First-principles data

beta-Ga<sub>2</sub>O<sub>3</sub> (C2/m) containing 3.2×10²¹ thallium atoms per cubic centimeter in place of 8.33% of its gallium atoms (periodic array of neutral dopants, site beside 6 O, at the undoped r2SCAN lattice, site symmetry m) was studied in r²SCAN (remark: not checked against measurements), where its average first-shell distance around thallium equals 2.206 Å, its shortest bond length around Tl equals 2.122 Å, its largest first-shell Tl–neighbor separation equals 2.294 Å, its magnitude of the Tl off-centring from the lattice site equals 0.20 Å, its average first-shell distance around the replaced atom in the undoped lattice equals 1.998 Å and its mean lattice strain Δa/a on cell relaxation equals 1.229 %.
gaseous Ti2(C6H15NSi)2(NMe2)4 in the saturated vapor over solid Ti2(C6H15NSi)2(NMe2)4 (C6H15NSi has SMILES CC(C)(C)[Si](C)(C)[N-2]) (molecular crystal in the P21/c structure, primitive cell of 2 formula units) was studied in rev-vdW-DF2 (remark: this method missed its lab check on differences between like compounds; melting and decomposition are ignored; this method overstates metal-organics' vapor pressures, on average over tenfold; this functional's sublimation energies depend on the pseudopotentials), where its mole fraction at the temperature giving a vapor pressure of 1 Torr equals 1.
The 60 In atoms in amorphous phase of In-Ga-Zn-O with 10:1:1 cation stoichiometry (defect-free, melt-quenched sample 1) was studied in LAK on r2SCAN geometries (remark: such values missed their lab check, which had only other elements; a learned potential made the glass), where its ¹¹⁵In C_Q magnitude averaged over all sites equals 189 MHz, its mean absolute ¹¹⁵In C_Q of the 30 InO5 sites equals 197 MHz and its mean absolute ¹¹⁵In C_Q of the 29 InO6 sites equals 175 MHz.
Within B2GP-PLYP-D3(BJ)//ωB97X-D3(BJ), the gas-phase dissociative electron attachment e⁻ + Se(NHMe)2 → Se(NHMe) + NHMe⁻ (remark: not checked against measurements) is found to have a thermochemical onset at 0 K of 1.69 eV.
the decomposition of adsorbed Ru(tmm)(CO) to adsorbed Ru(CO) and adsorbed trimethylenemethane on Ru(0001) (tmm: trimethylenemethane) was studied in harmonic transition-state theory on rev-vdW-DF2 (remark: this method missed its lab check on barriers; close to its periodic image, so may depend on the cell's size), where its base-10 logarithm of the forward reaction rate constant in s⁻¹ at 200 °C equals 4.2, its base-10 logarithm of the forward reaction rate constant in s⁻¹ at 300 °C equals 5.6, its base-10 logarithm of the forward reaction rate constant in s⁻¹ at 400 °C equals 6.7 and its base-10 logarithm of the per-site reverse rate constant in s⁻¹ at 300 °C and unit coverages equals 7.3.
A C atom (in C6H6N; bonded to 2 C and N) of the adsorbed product of the step OH* + aniline → NHPh* + H2O on OH-terminated amorphous SiO<sub>2</sub> (4.1 OH nm⁻²) (coverage = 0.69/nm2) was studied in r2SCAN ΔSCF on r2SCAN+rVV10 geometries (remark: not checked against measurements; one small patch, and a learned potential made the glass; the surface is metastable, as it has a lower form; the product may have lower forms), where its shift in carbon 1s binding energy from that of carbon bonded to nitrogen and 2 carbon atoms in aniline vapour equals 0.00 eV, its initial-state part of the C 1s shift (relative to C bonded to N and 2 C in gaseous aniline) equals 0.80 eV and its final-state (screening) part of the C 1s shift (relative to C bonded to N and 2 C in gaseous aniline) equals -0.80 eV.
Within B2GP-PLYP-D3(BJ)//ωB97X-D3(BJ), the gas-phase ion-pair formation e⁻ + SiEt2Cl2 → SiEt2Cl⁺ + Cl⁻ + e⁻ (remark: not checked against measurements) is found to have a thermochemical onset at 0 K of 7.88 eV.
A Ga atom (bonded to 4 O; 3.46 Å from the defect) at an O vacancy (charge 0; the missing O was bonded to 1 In, 2 Ga and 1 Zn; nearest metals Ga at 1.5 Å, Ga at 1.7 Å, Zn at 2.2 Å, In at 2.4 Å and Ga at 3.5 Å) in amorphous InGaZnO<sub>4</sub> was studied in HSE06 on r2SCAN geometries (remark: such values missed their lab check; a learned potential made the glass), where its ⁷¹Ga quadrupolar coupling constant C_Q equals 18.3 MHz.
Within r2SCAN-D4//ωB97X-D3(BJ), the gas-phase dissociative ionization e⁻ + AlF3(thf) → AlF3⁺ + THF + 2 e⁻ (thf: tetrahydrofuran) (remark: not checked against measurements) is found to have a thermochemical onset at 0 K of 15.46 eV.
an O vacancy near the interface of orthorhombic Hf0.5Zr0.5O2(100) on amorphous Al2O3 (0.0 Å into the amorphous Al2O3 from interface 1, total charge 0, reaction: among the atoms of the O vacancy + H2, a step that breaks Al-H and Al-H and forms Zr-H and Hf-H) was studied in HISS (remark: one path at one site in one model; a more direct path may be much lower; a higher saddle may be missing; more than one step, with one saddle converged; not checked against measurements), where its activation barrier in the forward direction equals 1.13 eV.
gaseous VO(NH2)2⁻ (triplet, anion of: diamidooxovanadium) was studied in ωB97X-D3(BJ), where its zero-point energy equals 1.365 eV, its harmonic wavenumber of the lowest-frequency vibration equals 22 cm^-1 and its harmonic wavenumber of the highest-frequency mode equals 3654 cm^-1.
An ordered monolayer of the phosphonic acid C12H27O3P (R-PO(OH)2 → RPO3H* + ½ H2, R = dodecyl) on pristine W(110) (packing density 3.54 molecules/nm², 1 per supercell) was studied in rev-vdW-DF2 (remark: not checked against measurements), where its grafting energy per molecule from the vapour onto the ungrafted surface (favourable when negative) equals -3.59 eV, its grafting energy per unit area from the vapour onto the ungrafted surface (negative = favourable) equals -12.7 eV/nm² and its work function of the unfunctionalized surface equals 5.06 eV.
The reaction O-H* + Ru(EtCp)(dmpd) → O-Ru(EtCp)* + Hdmpd (Ru(EtCp)(dmpd) = (2,4-dimethylpentadienyl)(ethylcyclopentadienyl)ruthenium) on Cu<sub>2</sub>O(100) surface bearing 5.6 bridging OH groups per nm², representing the native oxide of copper (surface cell area 1.43 nm²) was studied in r2SCAN+rVV10 (remark: not checked against measurements), where its ΔE<sub>rxn</sub> (separated reactants → adsorbed products) equals -0.55 eV, its reaction energy from the separated reactants to the separated products equals 0.41 eV and its energy required to desorb the gaseous product equals 0.96 eV.
the gas-phase oxidative addition Pt(acac)2 + H2O → PtH(acac)2(OH) (acac: acetylacetonate) was studied in ωB97X-D3(BJ) (remark: a species has a lower, rearranged form), where its Δ<sub>r</sub>S(298 K, 1 bar) equals -134.2 J/(mol K) and its vibrational zero-point term in Δ<sub>r</sub>H equals 5.3 kJ mol⁻¹.
Within r2SCAN ΔSCF on r2SCAN+rVV10 geometries, a B atom (in B2H5; bonded to 3 H and B, and to 3 Co of the surface; one of 2 alike) of reacted B2H6 (split into B2H5 (on Co) and H (on Co)) on pristine Co(0001) (coverage = 1.19/nm2) (remark: its lab check passed, but had no case like this; other products may be lower) is found to have a binding energy of the B 1s photoemission line (zero at the Fermi level, calibrated using one measured line) of 188.58 eV.
The (111) APB in Cu<sub>3</sub>Au (space group Pm-3m) (fault vector 1/2[1-10]) was studied in RPBE on r2SCAN geometries (remark: the same calculation in r2SCAN missed its lab check), where its fault energy per unit area equals 72.9 mJ/m².